First-principles data

Calculations on triclinic Ta2Te9 (space group P-1) with derived from AMSET without the carriers' screening of phonons (r²SCAN's bands fitted to HSE06's, with spin-orbit coupling), and from the phonons' Boltzmann equation (r²SCAN+rVV10) yield a maximum n-type thermoelectric figure of merit at 300 K using the computed κL of 0.355.
With r²SCAN+rVV10, we obtain for tetragonal Cu2BeSiS4 (space group I-4) an E_f of -0.7 eV/atom.